Formula & Symmetry & System & Method & Remark & Result \\
\hline
RhLi$_{2}$Ga & #123 & - & PBEsol+DMFT & - & computed bandgap energy 0.0 eV \\
Sr$_{2}$NiZnN & #123 & - & rev-vdW-DF2 & - & enthalpy of formation -0.5 eV/atom \\
Li2SiSSe2 & Imm2 & - & PET-OMat-S (machine-learned potential) & - & bulk modulus 34 GPa \\
Ga3BN2P2 & P-4m2 & on the lattice of Al3BN2P2 & HSE06 & - & computed bandgap energy 1.3 eV \\
Al$_{7}$PSb$_{6}$ & #119 & - & PET-OMAD-S (machine-learned potential) & - & lowest zone-center optical phonon frequency (negative if imaginary) 42.77 1/cm; κ$_{l}$,avg (300 K) 20.62 W/(m K); phonon thermal conductivity perpendicular to the c-axis at 300 K 23.92 W/(m K); directionally averaged lattice thermal conductivity at 300 K without isotope scattering 20.91 W/(m K) \\
CaSn$_{2}$S$_{3}$ & #139 & - & r²SCAN & - & lowest zone-center optical phonon frequency (negative if imaginary) -79.58 1/cm \\
NaSr$_{2}$AcTe$_{2}$Se$_{2}$ & #10 & +3% [010] uniaxial strain, lateral dimensions fixed & HSE06 & - & computed min. direct gap 2.135 eV \\
ordered Sr$_{0.5}$Ca$_{0.5}$B$_{2}$C$_{2}$ & #97 & - & SG4 & doubtful & ε$_{∞}$ (isotropic average) 14.88; static refractive index n(0) averaged over directions 3.857 \\